Simulation summary

Task: estimate the PBE result for Ni₂PI (P-6m2).
Answer: volume 17.1 Å³/atom

Q: What does MACE-MPA-0 (machine-learned potential) give for Cd₅ZnO₆ (P-3m1)?
A: The volume is 13.0 Å³/atom.

Q: What does r²SCAN give for WMo₃N₄ (P6₃mc) (biaxial ε∥ = -1%, (0001) plane)?
A: The volume is 9.9 Å³/atom.

Q: What does PET-OMat-S (machine-learned potential) give for Zr₂NiAuIn (Cmmm)?
A: The volume is 19.1 Å³/atom.